According to r2SCAN, In6NSbP2As2 (Cm) has an alloy formation enthalpy from the Cm parent compounds In6NP3As2 and In6NSb3As2 of 19.06 meV/atom.
At the HSE06 level, a neutral Se vacancy defect (site 4 of 5) in Zn6MgSe5Te2 (R3m, rhombohedral) (supercell of 42 atoms) shows a mean radial displacement of the defect's first coordination shell (positive outward) of -0.019 angstrom and a greatest distance moved by any host atom of 0.850 angstrom.
According to HSE06, the Ga4NiCa(001) surface (Pmma, orthorhombic) (6.8 Å slab) (remark: doubtful) has a density of electronic states g(E) within roughly 0.2 eV on either side of the Fermi level of 0.436 states/eV per atom.
At the r2SCAN level, Ga4Au2ReMn (C2/m, monoclinic) shows a computed VBM–CBM gap of 0.0 eV.
According to rev-vdW-DF2, a neutral interstitial B atom in CoV3Hf2 (R-3m, rhombohedral) (relative to the pure elements, supercell of 24 atoms) (remark: doubtful: it includes the strain energy of another functional's geometry) has an E_f of 0.2 eV.
According to optB86b-vdW, Sb2Te5 (C2/m, monoclinic) (remark: doubtful: it includes the strain energy of another functional's geometry) has a heat of formation of 0.0 eV/atom.
According to r2SCAN+SOC, a neutral S vacancy defect in Y8NSe3S3 (R-3m, rhombohedral) (supercell of 30 atoms) has a density of electronic states g(E) within roughly 0.4 eV on either side of the Fermi level of 0.403 states/eV per atom.
At the PBEsol level, a neutral Ge vacancy defect (site 2 of 4) in Sn3Ge2 (C2, monoclinic) (30-atom simulation cell, Ge-rich chemical potentials) shows an E_f of 1.4 eV.
At the LDA level, Ag3Sc2 (I4/mmm, tetragonal) (remark: doubtful: it includes the strain energy of another functional's geometry) shows a heat of formation of -0.3 eV/atom.
According to r2SCAN+rVV10, Fe2Te (P-3m1, trigonal) (remark: doubtful) has a G_H of 22.96 GPa, a Young's modulus (Voigt–Reuss–Hill average) of 58.05 GPa, a C11 of 125.6 GPa, a C12 of 47.53 GPa, a C13 of 10.38 GPa and a C33 of 44.61 GPa.
At the r2SCAN level, the (100) surface of Ba2Au2Sn (Immm) (9.5 Å film) shows an average nearest-neighbour interatomic distance of 2.996 angstrom, a separation of the film's two opposite outermost atomic planes of 7.525 angstrom and a shortest interatomic distance of 2.697 angstrom.
According to HSE06, the Au2TlRbI4(001) surface (I222, orthorhombic) (13.0 Å slab) has a γ_surf of 0.0 J/m².